Calculated properties

Calculations on amorphous In79Zn21 oxide with DFT-r2SCAN (remark: a learned potential made the glass) yield an εs of 14.9.

Calculations on amorphous SiBaON (25.5 at.% Si, 17 at.% Ba, 36.8 at.% O and 20.7 at.% N) with DFT-r2SCAN (remark: a learned potential made the glass) yield an εs of 10.8.